Computed values

- TaMnPt₆ [P4/mmm]: TM (remark: doubtful: it includes the strain energy of another functional's geometry) formation energy -0.6 eV atom⁻¹